C7H3F2N (P21/m) (at 3 GPa) was studied in HSE06+D3, where its calculated E_g (direct) equals 4.249 eV and its hole effective mass (harmonic mean over directions) equals 2.281 mₑ.
Within PBEsol+U, NiTa2O6 (P42/mnm) is found to have a total magnetic moment per atom of 0.22 μ_B/atom.
Within LDA, K4TlInCl6 (C2/m) (+1% biaxial strain in the (010) plane) is found to have a calculated E_g (direct) of 3.347 eV.
wurtzite SiGe (P63mc) was studied in HSE06, where its calculated E_g (direct) equals 1.129 eV.
HgLi2GeS3Se (P1) (P1 order with 67% unlike pairs) was studied in revM06 (remark: doubtful: it includes the strain energy of another functional's geometry), where its E − E(Cm ordering) equals 1.022 meV per atom.
SrPb4Te2Se3 (Cm) was studied in r2SCAN (remark: doubtful), where its conduction-band effective mass equals 0.24 mₑ.
Within TPSS, Ga2Ni4YLa (P-6m2) (+1.2% biaxial strain in the (0001) plane) is found to have a mean density of states in a window of roughly ±0.2 eV centred on E_F of 0.653 states/eV per atom.
Within MACE-MPA-0 (machine-learned potential), Sc2GeTe (P3m1) (P3m1 order with 38% unlike pairs) is found to have a bulk elastic modulus of 61 GPa.